{"compound": "gaseous RhCl(cod)", "system": "cod: 1,5-cyclooctadiene", "method": "PBE0-D3(BJ)", "permanent electric dipole moment [D]": 5.31, "highest occupied molecular orbital (HOMO) energy [eV]": -6.53, "computed HOMO/LUMO gap, ΔE_H-L [eV]": 4.46, "zero-point vibrational correction [kJ mol⁻¹]": 484.4, "standard molar entropy at 298 K [J/(mol K)]": 411, "harmonic frequency of the strongest IR band [1/cm]": 3026}
{"compound": "m-phase HfO2(001) film between TiN(111) contacts", "system": "Ti atom (bonded to 3 O at 2.02 to 2.33 Å and 3 N at 2.07 to 2.10 Å; in the electrode's outer plane) in a stack", "method": "DFT (r2SCAN)", "remark": "one small model of the interface", "ground-state Bader charge of Ti [e]": 1.80}
{"compound": "bare monoclinic HfO2(001)", "system": "ordered monolayer of the thiol C18H38S (R-SH → RS* + H*, R = octadecyl, H* on a surface anion), 3.79 molecules per nm², 1 per cell", "method": "rev-vdW-DF2", "number of gauche defects in the chains [per cell]": 0, "mean number of adsorbate–substrate bonds [per molecule]": 2, "mean bond length between adsorbate S and surface Hf [Å]": 2.79}
{"compound": "gas-phase dissociative ionization e⁻ + GaCl2(OMe) → GaCl2 + OCH3⁺ (rearranged) + 2 e⁻", "method": "PBE0-D3(BJ)//ωB97X-D3(BJ)", "remark": "not checked against measurements", "thermochemical threshold at 0 K [eV]": 10.78}